First-principles data

rhombohedral Na3RhTe6 (R-3c, rhombohedral) | r²SCAN+rVV10 | energy of formation -0.55 eV/atom